Calculated properties

formula, space group, method, remark, energy of mixing from Mg3ZnO4 and Mg3ZnS4 in the Cmmm structure [meV/atom]
Mg3ZnS2O2, Cmmm, BLYP+D3, doubtful: the cell and its end members may not have kept one structure, 329.0